| formula | space group | case | theory | remark | result | expt. |
|---|---|---|---|---|---|---|
| ScTiAu2 | P4/mmm | - | r2SCAN+rVV10 | - | DOS near E_F (about ±0.2 eV) 0.676 states/eV per atom; average electron speed at the Fermi level 4.611 10⁵ m/s; near-E_F spin polarization 15.33 %; maximum local spin moment 1.073 μ_B | - |
| WMoSn | I4/mmm | ε_biax = +1% in the (001) plane, all other strains zero | HSE12s | - | DOS near E_F (about ±0.2 eV) 0.238 states/eV per atom; strain energy E_s 5.248 meV atom⁻¹; avg. in-plane stress (+ = tension) 4.492 GPa | - |
| Ba2STe | R-3m | constrained to the Pb2STe lattice | DFT-PBEsol | - | calculated minimum direct band gap 1.099 eV | - |
| Mo6CoCu | Pm-3 | - | MACE-MPA-0 (machine-learned potential) | - | atomic volume 14.9 A^3/atom | - |
| HfPt5 | Cmmm | - | SevenNet-0 (machine-learned potential) | without LO-TO splitting | top zone-centre optical mode 122 cm^-1 | - |
| KTaSe2 | P-6m2 | - | GW (G0W0@HSE06) | - | calculated E_gap 1.09 eV | - |
| ZnHgTe2 | P3m1 | biaxially strained by -3% in the (11-20) plane | WC | - | strain energy E_s 11.35 meV atom⁻¹; avg. in-plane stress (+ = tension) -1.732 GPa | - |
| ZrNb2ReS8 | P3m1 | biaxially strained by +1.6% in the (0001) plane | r2SCAN+D3(BJ) | - | magnetic moment per atom 0.13 μ_B/atom | - |
| Ti2Rh | I4/mmm | -1% biaxial strain in the (100) plane | DFT-r2SCAN | - | c-axis length 9.708 angstrom; volumetric mass density 7.323 g cm⁻³; average nearest-neighbor distance ⟨d_NN⟩ 2.666 angstrom; shortest Rh–neighbor distance in the first coordination shell 2.666 angstrom; maximum distance from Rh to its first-shell neighbors 2.666 angstrom; ε_zz (z normal to the (100) plane) 0.777 % | unstrained Ti2Rh (MoSi2 type, I4/mmm): a = 3.06, c = 9.81 Å (alloy with 30 at.% Rh); unstrained Ti2Rh (phase not stated): density = 6.76 g/cm³ |
| LaRh2ZnIn2 | Cccm | - | DFT-r2SCAN | - | volumetric mass density 8.724 g cm⁻³; average nearest-neighbor distance ⟨d_NN⟩ 2.785 angstrom; unit-cell edge length a 5.721 angstrom; cell parameter along the b axis 9.972 angstrom; c-axis length 8.538 angstrom; mean bond length at the Zn site for 8-fold coordination 2.772 angstrom | - |
| Mg2CoSn | P6_3/mmc | - | HSE12s | - | DOS near E_F (about ±0.2 eV) 0.384 states/eV per atom | - |
| Al3P2Sb | I-4m2 | - | WC | - | calculated E_gap 0.93 eV | - |